Σ13 CSL boundary in fcc Ir (symmetric tilt, (320) plane, [001] axis); r2SCAN + Landauer transport (remark: this method missed its lab check); ASR (area-specific resistance) 0.336 fΩ m²; mean electron reflection probability 40.7 %; Landauer–Büttiker conductance per unit area 1.210 ×10¹⁵ S/m²
Σ41 (338)[1-10] symmetric tilt grain boundary in bcc Mo; r2SCAN + Landauer transport (remark: this method missed its lab check; may not be converged); ASR (area-specific resistance) 0.770 fΩ m²; mean electron reflection probability 48.4 %; Landauer–Büttiker conductance per unit area 0.6281 ×10¹⁵ S/m²
Σ11 (441)/(-2-25)[1-10] asymmetric tilt grain boundary in CsCl-type RhAl; LAK + Landauer transport (remark: the same calculation in r2SCAN missed its lab check on pure metals' clean boundaries); ASR (area-specific resistance) 5.41 fΩ m²; R̄ (incident from (441) grain) 68.5 %; R̄ (incident from (-2-25) grain) 69.5 %; Landauer–Büttiker conductance per unit area 0.1275 ×10¹⁵ S/m²
the CsCl-type RuAl(110) / 3.2 O atoms per nm² / CsCl-type RuAl(110) junction, listed from the bottom up, close-packed rows parallel; PBEsol + Landauer transport (remark: the same calculation in r2SCAN missed its lab check on sharp joins of pure metals; an idealized interface); ASR (area-specific resistance) 0.532 fΩ m²; mean electron reflection probability 42.1 %; Landauer–Büttiker conductance per unit area 0.7907 ×10¹⁵ S/m²
superlattice extrinsic stacking fault on (1 1 1) with displacement vector 1/3[-1 -1 2] on each of two planes in L12 Al3Li; PBEsol + Landauer transport (remark: the same calculation in r2SCAN missed its lab check on pure metals' clean boundaries); ASR (area-specific resistance) 0.433 fΩ m²; mean electron reflection probability 28.5 %; Landauer–Büttiker conductance per unit area 0.6575 ×10¹⁵ S/m²
hcp Ru(0001) / one sheet of 2H-TaS2 / hcp Ru(0001) junction, stack given bottom to top, 13:9:13 coincidence cells, strain up to 1.3%, sequential in-plane rotations 14° then 14° of the close-packed rows relative to the layer below, sheet referenced to its zigzag rows; PBEsol + Landauer transport (remark: the same calculation in r2SCAN missed its lab check on sharp joins of pure metals; an idealized interface); ASR (area-specific resistance) 5.01 fΩ m²; mean electron reflection probability 89.3 %; Landauer–Büttiker conductance per unit area 0.1781 ×10¹⁵ S/m²
the Si-terminated fluorite CoSi2(111) / C11b WSi2(110) junction, listed from the bottom up, matched at 4:3 surface cells, strained by up to 2.3%, close-packed rows parallel; PBEsol + Landauer transport (remark: the same calculation in r2SCAN missed its lab check on sharp joins of pure metals; an idealized interface; sensitive to the cell, as the crystal has few channels); ASR (area-specific resistance) 12.1 fΩ m²; average interface reflection coefficient for electrons coming from the CoSi2 below 92.5 %; mean electron reflection probability for incidence from the upper WSi2 56.1 %; Landauer–Büttiker conductance per unit area 0.06159 ×10¹⁵ S/m²
fcc Rh(111)/Cl/fcc Rh(111) junction with 7.1 Cl atoms per nm², from the lower lead upward, close-packed rows aligned, the leads mutually twinned; r2SCAN + Landauer transport (remark: this method missed its lab check on sharp joins of pure metals; an idealized interface); ASR (area-specific resistance) 0.557 fΩ m²; mean electron reflection probability 54.7 %; Landauer–Büttiker conductance per unit area 0.9832 ×10¹⁵ S/m²
(-1 -4 5 14)/(-1 -5 6 13) asymmetric grain boundary (33°) in hcp Ru; r2SCAN + Landauer transport (remark: this method missed its lab check); ASR (area-specific resistance) 0.683 fΩ m²; R̄ (incident from (-1 -4 5 14) grain) 54.4 %; R̄ (incident from (-1 -5 6 13) grain) 54.7 %; Landauer–Büttiker conductance per unit area 0.7986 ×10¹⁵ S/m²
Σ59 (553)[1-10] symmetric tilt grain boundary in rock-salt TaC; PBEsol + Landauer transport (remark: the same calculation in r2SCAN missed its lab check on pure metals' clean boundaries); ASR (area-specific resistance) 1.22 fΩ m²; mean electron reflection probability 58.0 %; Landauer–Büttiker conductance per unit area 0.4741 ×10¹⁵ S/m²
Cu(111)/Ru(0001) (fcc/hcp) contact with 6.8 at./nm² of interfacial F, stacking from bottom to top, 13:12 coincidence cell, strain ≤ 1.4%, close-packed rows rotated by 16° from one crystal to the next; LAK + Landauer transport (remark: the same calculation in r2SCAN missed its lab check on sharp joins of pure metals; an idealized interface; a lower structure may exist); ASR (area-specific resistance) 1.72 fΩ m²; mean electron reflectivity seen from the lower Cu 63.4 %; average electron reflection coefficient, incident from the top Ru 76.6 %; Landauer–Büttiker conductance per unit area 0.4067 ×10¹⁵ S/m²
the Σ41 (443)[1-10] symmetric tilt grain boundary in CsCl-type IrAl; LAK + Landauer transport (remark: the same calculation in r2SCAN missed its lab check on pure metals' clean boundaries; may depend on the cell's size; may not be converged); ASR (area-specific resistance) 10.3 fΩ m²; mean electron reflection probability 74.5 %; Landauer–Büttiker conductance per unit area 0.07201 ×10¹⁵ S/m²
the Σ13 (431)[-111] symmetric tilt grain boundary in rock-salt TiN; r2SCAN + Landauer transport (remark: this method missed its lab check on pure metals' clean boundaries; may not be converged); ASR (area-specific resistance) 0.942 fΩ m²; mean electron reflection probability 54.5 %; Landauer–Büttiker conductance per unit area 0.5786 ×10¹⁵ S/m²
Al substituting for Cu at the asymmetric 37° grain boundary (-4 -3 5)/(-1 0 1) in θ-CuAl2, most stable configuration found, antisite areal density 1.73 nm⁻²; PBEsol + Landauer transport (remark: the same calculation in r2SCAN missed its lab check on pure metals' clean boundaries); ASR (area-specific resistance) 0.550 fΩ m²; mean electron reflection probability 35.7 %; Landauer–Büttiker conductance per unit area 0.6495 ×10¹⁵ S/m²
bcc-W(110)/Si/bcc-W(110) with an interfacial Si areal density of 3.5 nm⁻², bottom-up layer sequence, 0° between close-packed rows; PBEsol + Landauer transport (remark: the same calculation in r2SCAN missed its lab check on sharp joins of pure metals; an idealized interface); ASR (area-specific resistance) 0.792 fΩ m²; mean electron reflection probability 41.4 %; Landauer–Büttiker conductance per unit area 0.5222 ×10¹⁵ S/m²
Σ33 (118)[1-10] symmetric tilt grain boundary in bcc Ta; r2SCAN + Landauer transport (remark: this method missed its lab check); ASR (area-specific resistance) 0.626 fΩ m²; mean electron reflection probability 52.5 %; Landauer–Büttiker conductance per unit area 0.8395 ×10¹⁵ S/m²
(22-43) twin boundary in WC-type WC; PBEsol + Landauer transport (remark: the same calculation in r2SCAN missed its lab check on pure metals' clean boundaries); ASR (area-specific resistance) 7.49 fΩ m²; mean electron reflection probability 69.6 %; Landauer–Büttiker conductance per unit area 0.09296 ×10¹⁵ S/m²
twin boundary on (122) in C54 TiSi2, with a the shortest axis and c the longest; LAK + Landauer transport (remark: the same calculation in r2SCAN missed its lab check on pure metals' clean boundaries); ASR (area-specific resistance) 1.65 fΩ m²; mean electron reflection probability 51.1 %; Landauer–Büttiker conductance per unit area 0.3094 ×10¹⁵ S/m²
bcc Mo(110) / 7.1 C atoms per nm² / bcc W(110) junction, bottom-to-top order, ≤0.3% strain, close-packed directions aligned; PBEsol + Landauer transport (remark: the same calculation in r2SCAN missed its lab check on sharp joins of pure metals; an idealized interface; a lower structure may exist); ASR (area-specific resistance) 0.944 fΩ m²; mean electron reflectivity seen from the lower Mo 56.4 %; average electron reflection coefficient, incident from the top W 41.6 %; Landauer–Büttiker conductance per unit area 0.5188 ×10¹⁵ S/m²
fcc Ir(111) / 1 atomic plane of hcp Ru(0001) / fcc Ir(111) junction, listed from the bottom up, strained by up to 0.4%, close-packed rows parallel, the two leads twinned; PBEsol + SOC + Landauer transport (remark: the same calculation in r2SCAN missed its lab check on sharp joins of pure metals; an idealized interface); ASR (area-specific resistance) 0.232 fΩ m²; mean electron reflection probability 29.7 %; Landauer–Büttiker conductance per unit area 1.281 ×10¹⁵ S/m²
(31-44) twinning boundary in the WC-type phase of TaN; r2SCAN + Landauer transport (remark: this method missed its lab check on pure metals' clean boundaries; a lower structure may exist; sensitive to the cell, as the crystal has few channels); ASR (area-specific resistance) 120 fΩ m²; mean electron reflection probability 78.2 %; Landauer–Büttiker conductance per unit area 0.006521 ×10¹⁵ S/m²
Σ99 (557)[1-10] symmetric tilt grain boundary in fcc Au; r2SCAN + Landauer transport (remark: this method missed its lab check; a lower structure may exist; may depend on the cell's size; the boundary changed form in its last relaxation); ASR (area-specific resistance) 0.201 fΩ m²; mean electron reflection probability 14.6 %; Landauer–Büttiker conductance per unit area 0.7251 ×10¹⁵ S/m²
fcc Cu(111) / Ta-terminated CuAl2-type Ta2Si(110) junction, stacking from bottom to top, 4:1 coincidence cell, strain ≤ 0.2%, close-packed rows rotated by 29° from one crystal to the next; PBEsol + SOC + Landauer transport (remark: the same calculation in r2SCAN missed its lab check on sharp joins of pure metals; an idealized interface; a lower structure may exist); ASR (area-specific resistance) 4.35 fΩ m²; mean electron reflectivity seen from the lower Cu 86.4 %; mean electron reflection probability for incidence from the upper Ta2Si 45.6 %; Landauer–Büttiker conductance per unit area 0.1517 ×10¹⁵ S/m²
[1-10] Σ3 asymmetric tilt GB of face-centered cubic Cu, boundary plane (44-5)/(-2-27); LAK + Landauer transport (remark: the same calculation in r2SCAN missed its lab check); ASR (area-specific resistance) 0.123 fΩ m²; R̄ (incident from (44-5) grain) 11.4 %; R̄ (incident from (-2-27) grain) 12.8 %; Landauer–Büttiker conductance per unit area 0.9872 ×10¹⁵ S/m²